DFT results

We ran DFT-HSE06 on S on the P site (SP) (site 4 of 4) in In3Ga3P4Sb2 (Pmm2, orthorhombic) (substituted fraction x = 1/8) and found that its calculated largest energy gap near the Fermi level is 0.529 eV and its calculated energy gap between occupied and unoccupied states is 0.000 eV.
We ran DFT-PBEsol on Sc2CuGa2 (P4/mbm, tetragonal) and found that its N(E) within ~0.4 eV of E_F is 0.646 states/eV per atom.
When Na2LiMoO3F3 (R3) is calculated with PBEsol0, the mean atomic volume is 12.1 Å³ per atom.
We ran vdW-DF-C09 on Sr3Ca3Sn2Si (P-62c, hexagonal) (remark: doubtful: it includes the strain energy of another functional's geometry) and found that its ΔH_mix relative to SrCaSn (P-62m) and SrCaSi (P-62m) is 5.812 meV/atom.